Simulation summary

Within HSE06 with spin–orbit coupling, holes in Ba2GeTe2S2 in P21/m is found to have a (S²σ/τ)_max at T = 300 K of 3.3 ×10¹⁰ W/(m K² s), a (S²σ/τ)_max at T = 600 K of 8.6 ×10¹⁰ W/(m K² s) and a (S²σ/τ)_max at T = 900 K of 13 ×10¹⁰ W/(m K² s).